Sn$_{3}$In$_{8}$PdMg$_{4}$As$_{16}$ (I-4m2, no. 119) by r²SCAN => E$_{form}$ -0.3 eV atom⁻¹